Calculated properties

We ran r²SCAN+rVV10 on CuP<sub>4</sub>Se<sub>4</sub>I in Cmce and found that its calculated least direct gap with spin-orbit coupling is 1.78 eV.